Calculated properties

With PBEsol on rescaled r2SCAN geometries, we obtain for decohesion between adjacent (0001) planes in Ti5Si3 [P63/mcm] (Mn5Si3-type structure, cut between atomic planes 1.28 Å apart, with Ti outermost on one side and Ti and Si on the other) (remark: not checked against measurements; may be of another magnetic state) a relaxed work of separation (both faces together, in the 1×1 cell) of 4.53 J/m², a rigid work of separation (both faces together, unrelaxed) of 4.81 J/m² and a peak traction (in rigid separation, estimated at r2SCAN's peak opening) of 28.6 GPa.

With RPBE on rescaled r2SCAN geometries, we obtain for cleavage along a (111) plane doped with Bi at Ir sites in Ir [Fm-3m] (3.91 Bi per nm² or 1 per 4 primitive cells of the plane, neutral cell, cut between atomic planes 2.22 Å apart) (remark: not checked against measurements) a relaxed work of separation (both faces together) of 2.06 J/m².

Calculations on decohesion between adjacent (10-10) planes in MoC [P-6m2] (WC-type structure, with a stepped cut in a cell of 5.64 × 5.82 Å) with r2SCAN meta-GGA (remark: not checked against measurements) yield a relaxed work of separation (both faces together, for the lowest structure found in r2SCAN) of 6.09 J/m².

Calculations on cleavage on the (100) plane of PbSe [Fm-3m] (cut between atomic planes 3.09 Å apart, with Pb and Se outermost on both sides) with r2SCAN+rVV10 on r2SCAN geometries (remark: not checked against measurements) yield a relaxed work of separation (both faces together, in the 1×1 cell) of 0.744 J/m², a rigid work of separation (both faces together, unrelaxed) of 0.865 J/m² and a peak traction (in rigid separation, estimated at r2SCAN's peak opening) of 5.30 GPa.

With PBEsol on rescaled r2SCAN geometries, we obtain for decohesion between adjacent (11-20) planes in Al3Ni2 [P-3m1] (D513 structure, cut between atomic planes 2.00 Å apart, with Ni and Al outermost on both sides) (remark: not checked against measurements) a relaxed work of separation (both faces together, in the 1×1 cell) of 3.79 J/m², a rigid work of separation (both faces together, unrelaxed) of 3.86 J/m² and a peak traction (in rigid separation, estimated at r2SCAN's peak opening) of 25.5 GPa.

Calculations on cleavage through a sheet of Cr on Co sites in the (0001) plane of Co [P63/mmc] (4.78 Cr per nm² or 1 per 4 primitive cells of the plane, neutral cell, cut between atomic planes 1.98 Å apart) with RPBE on rescaled PBEsol geometries (remark: not checked against measurements) yield a relaxed work of separation (both faces together) of 3.85 J/m².

Calculations on cleavage on the (001) plane of SiO2 [P42/mnm] (rutile-type structure, with a stepped cut in a cell of 5.92 × 5.92 Å) with r2SCAN+rVV10 on r2SCAN geometries (remark: not checked against measurements; may depend on the slab's thickness) yield a relaxed work of separation (both faces together, for the lowest structure found in r2SCAN) of 5.02 J/m².

Calculations on cleavage on the (111) plane of CuZn [Pm-3m] (cut between atomic planes 0.84 Å apart, with Zn outermost on one side and Cu on the other) with PBEsol on rescaled r2SCAN geometries (remark: not checked against measurements; may depend on the slab's thickness) yield a relaxed work of separation (both faces together, in the 1×1 cell) of 3.39 J/m².

Calculations on cleavage on the (111) plane of CoAl [Pm-3m] (with a stepped cut in a cell of 3.99 × 6.91 Å) with PBEsol on rescaled r2SCAN geometries (remark: not checked against measurements) yield a relaxed work of separation (both faces together, for the lowest structure found in r2SCAN) of 5.78 J/m².

Calculations on cleavage along a (100) plane doped with Mg at Cu sites in Cu [Fm-3m] (3.92 Mg per nm² or 1 per 4 primitive cells of the plane, neutral cell, cut between atomic planes 1.79 Å apart) with r2SCAN+rVV10 on r2SCAN geometries (remark: not checked against measurements) yield a relaxed work of separation (both faces together) of 3.56 J/m².

Calculations on cleavage through a sheet of Cu on Ru sites in the (0001) plane of Ru [P63/mmc] (5.26 Cu per nm² or 1 per 3 primitive cells of the plane, neutral cell, cut between atomic planes 2.13 Å apart) with r2SCAN+rVV10 on r2SCAN geometries (remark: not checked against measurements) yield a relaxed work of separation (both faces together) of 5.76 J/m².